The reaction O-H* + O-Pd(acac)* → (O)2Pd* + Hacac (later ligand exchange; following O-H* + Pd(acac)2 → O-Pd(acac)* + Hacac; the grafted Pd is bonded to one O and one OH of the surface) on non-crystalline SiO<sub>2</sub> bearing 4.1 surface OH groups per nm² (1.45 nm² supercell) was studied in transition-state theory on HSE06-D3(BJ)//r2SCAN+rVV10 (remark: r2SCAN+rVV10 missed its lab check on barriers; may be largely strain; one patch of a glass that a learned potential made; the products lie above the transition state), where its base-10 logarithm of the first-order rate constant in s⁻¹ from the initial state at 100 °C equals -0.4, its base-10 logarithm of the first-order rate constant in s⁻¹ from the initial state at 200 °C equals 2.4, its base-10 logarithm of the first-order rate constant in s⁻¹ from the initial state at 300 °C equals 4.2 and its base-10 logarithm of the first-order rate constant in s⁻¹ from the initial state at 400 °C equals 5.5.